[r²SCAN] scotlandite (lead sulfite), (010) surface plane, d_slab = 8.0 Å: mean nearest-neighbour distance = 1.728 Å, z_max − z_min of the slab's atomic positions = 7.582 Å, smallest interatomic separation = 1.511 Å
[GGA-PBEsol] Cu2O (Pn-3m), (111) surface, 9.8 Å film: mean nearest-neighbour distance = 1.828 Å, z_max − z_min of the slab's atomic positions = 8.668 Å, smallest interatomic separation = 1.806 Å
[GGA-PBEsol] orthorhombic Sc3RuC4 (Immm), (100) surface plane, d_slab = 4.9 Å: mean nearest-neighbour distance = 1.833 Å, z_max − z_min of the slab's atomic positions = 3.193 Å, smallest interatomic separation = 1.352 Å
[DFT-LDA] trigonal ordered Ga0.5Al0.5N (P3m1), (11-20) surface plane, d_slab = 6.2 Å: mean nearest-neighbour distance = 1.831 Å, z_max − z_min of the slab's atomic positions = 4.762 Å, smallest interatomic separation = 1.785 Å
[GGA-PBE] trigonal HgSiN2 (P3m1), (11-20) surface plane, d_slab = 7.8 Å (remark: doubtful: the cells may differ in a second way, such as a distortion that only some of them made, so their differences needn't come from the stated change): mean nearest-neighbour distance = 1.867 Å, z_max − z_min of the slab's atomic positions = 7.512 Å, smallest interatomic separation = 1.749 Å
[r²SCAN] orthorhombic CoNiGe2 (Pmc2_1), (010) surface plane, d_slab = 5.9 Å: mean nearest-neighbour distance = 2.281 Å, z_max − z_min of the slab's atomic positions = 4.482 Å, smallest interatomic separation = 2.263 Å
[GGA-PBE] L10 NiZn (P4/mmm), (110) surface plane, d_slab = 7.7 Å: mean nearest-neighbour distance = 2.486 Å, z_max − z_min of the slab's atomic positions = 5.959 Å, smallest interatomic separation = 2.444 Å
[PBE+D3(BJ)] monoclinic HfTaSSe3 (Cm), 2D sheet, 1-layer-thick film: mean nearest-neighbour distance = 2.551 Å, height difference Δz between the highest and lowest atoms = 3.291 Å, lattice parameter a = 3.548 Å, cell length b = 6.167 Å